r2SCAN molecular dynamics run on fluorinated monoclinic HfO2(-111), with 18.3 F per nm², recoil ejection of HfF5 from the surface, kick along the outward normal to the group HfF5 as a whole with ligands that it shared with its neighbours, which has 3 Hf-O and 7 F-Hf bonds to the surface and whose Hf lies 1.78 Å below the highest atom, 1.31 nm² cell at 0 K (remark: not checked against measurements) finished: estimated kinetic energy of outward center-of-mass motion of escaped HfF4 for a recoil of 12.35 eV = 0.74 eV, estimated kinetic energy of outward center-of-mass motion of escaped HfF4 for a recoil of 13.13 eV = 1.52 eV, estimated kinetic energy of outward center-of-mass motion of escaped HfF4 for a recoil of 16.38 eV = 4.69 eV, estimated kinetic energy of outward center-of-mass motion of escaped HfF4 for a recoil of 27.3 eV = 12.60 eV